DFT results

Compound, Symmetry, System, experiment, Method, Remark, Result
h-BN, P63/mmc, +2% uniaxial strain along [0001], -, r2SCAN+rVV10, doubtful, directionally averaged hole effective mass (harmonic mean) 1.048 m_e
WMoS₃Se, P3m1, biaxially strained by +2% in the (0001) plane, -, PBE+D3(BJ), -, directionally averaged hole effective mass (harmonic mean) 0.640 m_e; strain energy Es 11.40 meV atom⁻¹; average in-plane stress (tensile positive) 5.146 GPa
BaPbTi2O6, Amm2, -, -, mBJ, doubtful, directionally averaged hole effective mass (harmonic mean) 1.166 m_e
Rb₂GeSe₃, C2/m, -2.4% uniaxial strain parallel to [001], -, DFT-LDA, -, directionally averaged hole effective mass (harmonic mean) 1.310 m_e
Li₂SbNbO₆, R3̄, -, -, PW91, -, directionally averaged hole effective mass (harmonic mean) 2.232 m_e
Al₂TaNbO₈, Pnc2, -, -, GGA-PBEsol, -, directionally averaged hole effective mass (harmonic mean) 1.438 m_e
In₈Te₄Se₃S, -, freestanding sheet, -, GGA-PBEsol, -, directionally averaged hole effective mass (harmonic mean) 0.211 m_e
MgB₂Cl₈, P3̄m1, with the lattice vectors of MgB₂Br₈, -, PBEsol+D3, doubtful, directionally averaged hole effective mass (harmonic mean) 5.834 m_e
caesium manganese chloride (CsMnCl₃), R3̄m, +3% uniaxial strain parallel to [11̄00], -, r2SCAN meta-GGA, not the ground state; doubtful, directionally averaged hole effective mass (harmonic mean) 1.401 m_e
titanium(IV) oxide (TiO₂), P3₂21, biaxially strained by -1.2% in the (112̄0) plane, "unstrained TiO2 (anatase, I41/amd): hole mass = 0.8 m_e (298 K)", r2SCAN meta-GGA, doubtful, directionally averaged hole effective mass (harmonic mean) 1.699 m_e
LiAgTa₂O₆, R3, biaxially strained by -1.5% in the (0001) plane, -, GGA-PBE, doubtful, directionally averaged hole effective mass (harmonic mean) 1.751 m_e
SrPbZr₂O₆, I4̄2m, -, -, r2SCAN meta-GGA, doubtful, directionally averaged hole effective mass (harmonic mean) 1.786 m_e
ZrTiO4, P21, -, -, DFT-LDA, doubtful, directionally averaged hole effective mass (harmonic mean) 1.617 m_e
rubidium trifluorocadmate (RbCdF₃), Pm3̄m, biaxially strained by -2.25% in the (110) plane, -, WC, doubtful, directionally averaged hole effective mass (harmonic mean) 0.910 m_e
Ga₃AlAs₄, Amm2, at a pressure of 8 GPa, -, RPBE+D3, -, directionally averaged hole effective mass (harmonic mean) 0.168 m_e
Al₅PAs₄, R3m, with the lattice vectors of Ga₅PAs₄, -, DFT-LDA, -, directionally averaged hole effective mass (harmonic mean) 0.259 m_e
rock-salt SrSe, Fm-3m, -, -, WC, -, directionally averaged hole effective mass (harmonic mean) 0.401 m_e
NaLiAg₂Te₂, P3̄m1, -, -, DFT-LDA, -, directionally averaged hole effective mass (harmonic mean) 0.148 m_e
CdSnSi₂O₇, C2, biaxially strained by -0.75% in the (001) plane, -, GGA-PBEsol, -, directionally averaged hole effective mass (harmonic mean) 1.984 m_e
CaZnSi₂O₆ clinopyroxene, -, "+0.75% shear, axes [100] and [010]", -, r2SCAN meta-GGA, -, directionally averaged hole effective mass (harmonic mean) 2.412 m_e; strain energy Es 0.113 meV atom⁻¹; σ_shear 0.427 GPa
Sr₂HfTiO₆, C2/m, -, -, GGA-PBEsol, doubtful, directionally averaged hole effective mass (harmonic mean) 1.814 m_e
HgZn₂S₃, P6₃mc, -, -, GGA-PBE, -, directionally averaged hole effective mass (harmonic mean) 0.305 m_e
In2AlN3, Imm2, -, -, PW91, -, directionally averaged hole effective mass (harmonic mean) 0.230 m_e
Y2InGaO6, R3, at 4 GPa, -, LAK, doubtful, directionally averaged hole effective mass (harmonic mean) 2.683 m_e
otavite (CdCO3), R-3c, -0.75% biaxial strain in the (10-10) plane, -, r2SCAN meta-GGA, doubtful, directionally averaged hole effective mass (harmonic mean) 1.642 m_e
CsTlCl3, Fm-3m, -3% biaxial strain in the (001) plane, -, GGA-PBEsol, -, directionally averaged hole effective mass (harmonic mean) 0.460 m_e; strain energy Es 11.61 meV atom⁻¹; average in-plane stress (tensile positive) -1.811 GPa
HfSnS₄, P3̄m1, at a pressure of 1 GPa, -, LDA+SOC, -, directionally averaged hole effective mass (harmonic mean) 0.589 m_e
InSe, -, sheet, -, MS2, -, directionally averaged hole effective mass (harmonic mean) 4.015 m_e
SnGeSi₁₀, Cm, -, -, AM05, -, directionally averaged hole effective mass (harmonic mean) 0.199 m_e
BaSnN₂C₂S₂Cl₂, Pm, "ε_biax = +1.6% in the (001) plane, all other strains zero", -, GGA-PBEsol, doubtful, directionally averaged hole effective mass (harmonic mean) 1.101 m_e
KLaBiTaO6, P4mm, -, -, GGA-PBE, -, directionally averaged hole effective mass (harmonic mean) 0.878 m_e
glaserite K₃NaS₂O₈, -, -, -, GGA-PBEsol, doubtful, directionally averaged hole effective mass (harmonic mean) 5.206 m_e